Within DFT (PBEsol), intermetallic Mg14YMn [P-6m2, #187] is found to have a mean density of states in a window of roughly ±0.4 eV centred on E_F of 0.569 states/eV per atom, a DOS spin polarization near E_F of -17.73 % and a highest spin moment of any atom of 4.010 μB.

Within PET-MAD-S 1.6 (machine-learned potential), a neutral Sb-on-Se antisite (site 1 of 2) in Y6Ge2SbSe3 [P-1] (36-atom cell, from the pure elements) is found to have a formation enthalpy of 1.74 eV.

The (010) surface of Sr2ZrO4 [Pbam] (10.2 Å film) was studied in mTASK (remark: doubtful: the result may have an error that comes from the set-up or the analysis), where its theoretical min. direct gap equals 4.023 eV.

The neutral V_Sb defect in Ga6P5Sb [P3m1, #156] (48-atom cell, from the pure elements) was studied in r2SCAN meta-GGA (remark: doubtful), where its formation enthalpy equals 1.71 eV.

Within DFT (PBEsol), intermetallic BaIn3Bi2 [C2/m, #12] is found to have a mean atomic volume of 31.3 Å3/atom.

The Br_S defect (site 1 of 3) in orpiment (As2S3) (8.33% Br) was studied in r2SCAN+D3(BJ), where its lattice parameter a equals 4.333 Å, its b-axis lattice constant equals 9.642 Å, its c-axis length equals 12.22 Å, its mean distance between the dopant and its 2 nearest neighbours equals 2.883 Å and its ΔV/V (per-atom volumes) equals 2.278 %.

Within HSEsol, the (110) surface of Tl2GeF6 [Fm-3m] (12.0 Å film) is found to have a theoretical E_g of 5.99 eV.

The Bi_Ge defect in CdGeO4Sn [Pmc2_1, #26] (1 in 4) was studied in GAM, where its theoretical widest DOS gap near the Fermi level E_F equals 0.614 eV and its theoretical ε(lowest unoccupied) − ε(highest occupied) equals 0.000 eV.